DFT results

At the HSE06 level, a (100)-oriented slab of AuGeTe<sub>4</sub> (thickness: approx. 10 Å, indexing: ordered cell, substitution: S for outermost Te) (remark: doubtful) shows an electronic density of states near the Fermi level (within about 0.2 eV) of 0.355 states/eV per atom.
At the r2SCAN level, Ag2Cu2Cd2SnGeSe8 in C2 shows an AgCuCdGeSe<sub>4</sub>–AgCuCdSnSe<sub>4</sub> mixing energy (I-4 endmembers as reference) of 2.984 meV/atom.
At the r²SCAN+D3(BJ) level, the (010) surface plane of KNa<sub>2</sub>P in Pmmn, No. 59 (film 16.0 angstroms in thickness) shows an ionisation energy of 2.64 eV.
At the mBEEF level, the point defect Sc<sub>Cu</sub> in Cu<sub>3</sub>AsS<sub>4</sub> in P-43m, No. 215 (1/12 substitution) (remark: doubtful: the cell isn't fully relaxed) shows an energy of substitution of -2.94 eV.
At the HSE06 level, Cd<sub>4</sub>SSe<sub>2</sub>Te in I-42m, No. 121 shows a calculated bandgap of 1.51 eV.
At the HSE06 level, the point defect Ga<sub>Cd</sub> in Cs<sub>3</sub>CdCl<sub>5</sub> in I4/mcm, No. 140 (1/4 substitution) (remark: doubtful: it includes the strain energy of another functional's geometry) shows an energy of substitution of 1.39 eV.
At the r²SCAN+rVV10 level, the (100) surface of ZrCoSi in P4/nmm (9.3 Å film) shows an electronic density of states near the Fermi level (within about 0.2 eV) of 0.663 states/eV per atom.
At the HISS level, MnIn in P4/mmm shows an electronic density of states near the Fermi level (within about 0.4 eV) of 0.283 states/eV per atom, a spin polarization ratio near the Fermi energy of 4.85 % and a maximum spin magnetic moment on a single atom of 4.587 μ_B.